{"formula": "Sr2FeAsO6", "sg": "I4/m", "xc": "PBEsol", "remark": "not the ground state", "a [angstrom]": 5.424, "lattice constant c [angstrom]": 7.711}
{"formula": "Cr2Ag2SiS6", "sg": "C2/m, No. 12", "case": "(010) surface plane, 10.2 Å film", "xc": "PBEsol", "remark": "not the ground state", "net magnetic moment μ [μB per atom]": 0.55}
{"formula": "GaIn3TeSe3", "sg": "Pm, No. 6", "case": "2D slab, 2 layers", "xc": "rev-vdW-DF2", "remark": "doubtful", "electron affinity [eV]": 4.46}
{"formula": "ZnHg5SeTe5", "sg": "P1, No. 1", "case": "As dopant on a Te site (As_{Te}) (site 4 of 5), 1 in 15", "xc": "r²SCAN", "substitution energy [eV]": 0.97}
{"formula": "GaPt2Mg4Ge", "sg": "P-6m2, No. 187", "case": "(11-20) surface plane, 8.7 Å film", "xc": "HSE06", "DOS within ~0.2 eV of EF [states/eV per atom]": 0.288}
{"formula": "Ti2Pt2Pd", "sg": "P4/mbm", "xc": "PBEsol", "DOS within ~0.4 eV of EF [states/eV per atom]": 0.745}
{"formula": "CoCaSb2", "case": "(101)-oriented film, about 8 Å thick (on the ordered crystal's own axes), with Sn for the outermost Sb", "xc": "r2SCAN-L", "workfunction [eV]": 3.81}
{"formula": "Mg2Pd3Sn3", "sg": "P63/mcm", "case": "Pb substituting for Mg, 1 in 8", "xc": "r²SCAN", "a [angstrom]": 7.994, "lattice constant c [angstrom]": 5.793, "mean dopant-site bond length (CN = 14) [angstrom]": 3.127, "ΔV/V (per-atom volumes) [%]": 2.036}
{"formula": "Nb2PdS6", "sg": "C2/m, No. 12", "case": "2D slab, 2 layers", "xc": "rev-vdW-DF2", "DOS within ~0.2 eV of EF [states/eV per atom]": 0.161}
{"formula": "NbHfLaN3", "sg": "P2_1/m, No. 11", "case": "(100) surface plane, 11.1 Å film", "xc": "r²SCAN", "DOS within ~0.2 eV of EF [states/eV per atom]": 0.394}
{"formula": "hexagonal Gd2O3", "sg": "P-3m1", "case": "Na substituting for Gd, 25% Na", "xc": "r²SCAN", "net μ_spin per cell [μB]": 19, "largest on-site spin moment [μB]": 6.909}
{"formula": "PtHfSe3Te", "sg": "Cm, No. 8", "case": "2D slab, 1 layer", "xc": "r2SCAN+D3(BJ)", "remark": "doubtful", "electron affinity [eV]": 4.67}
{"formula": "Hf2SSe3", "sg": "Pmn2_1, No. 31", "case": "2D slab, 1 layer", "xc": "LDA", "effective mass of electrons [m_e]": 0.33}
{"formula": "Rh8Sn", "sg": "I4/mmm", "case": "(001) surface, 7.7 Å film", "xc": "r²SCAN", "DOS within ~0.2 eV of EF [states/eV per atom]": 1.669}
{"formula": "VMnRuZn", "sg": "F-43m", "case": "Ni substituting for Ru, 1 in 8", "xc": "r²SCAN", "remark": "doubtful", "DOS within ~0.4 eV of EF [states/eV per atom]": 0.635, "electron spin polarization in an energy window around EF [%]": -34.06, "net μ_spin per cell [μB]": 15.99, "largest on-site spin moment [μB]": 3.415}
{"formula": "Pb5S4Se", "sg": "I4/m, No. 87", "case": "(100) surface plane, 9.4 Å film", "xc": "SCAN+rVV10", "calculated direct band gap [eV]": 1.280}
{"formula": "AlSrSiH", "sg": "P3m1, No. 156", "case": "(11-20) surface plane, 8.4 Å film", "xc": "PBEsol", "electron affinity [eV]": 3.58}
{"formula": "B8 aluminium phosphide", "case": "Rh dopant on an Al site (Rh_{Al}), 1 in 24", "xc": "HSE06", "DOS within ~0.4 eV of EF [states/eV per atom]": 0.095}
{"formula": "PbSn2HgTe4", "sg": "P2/m", "xc": "HSE06", "DOS within ~0.4 eV of EF [states/eV per atom]": 0.256}
{"formula": "TaMoN", "sg": "R3m", "case": "(11-20) surface, 7.4 Å film", "xc": "rev-vdW-DF2", "DOS within ~0.2 eV of EF [states/eV per atom]": 0.629}
{"formula": "Zn3PdY3Ge2", "sg": "P-62m, No. 189", "case": "(10-10) surface plane, 5.9 Å film", "xc": "PET-OMat-S (machine-learned potential)", "γ_surf [J/m²]": 1.20}
{"formula": "Ru4ScZr5Mg2", "sg": "I4/mmm, No. 139", "xc": "r²SCAN", "calculated band-gap energy [eV]": 0.00}
{"formula": "ScHf3Zn8", "sg": "P3m1", "case": "neutral Zn vacancy (site 2 of 4), 36-atom cell, from the pure elements", "xc": "r²SCAN", "defect formation energy [eV]": 2.13}
{"formula": "Ca3SiO", "sg": "Imma, No. 74", "case": "Ta dopant on a Ca site (Ta_{Ca}) (10-fold site), 1 in 18", "xc": "r2SCAN+D3(BJ)", "net μ_spin per cell [μB]": 2.937, "largest on-site spin moment [μB]": 1.239}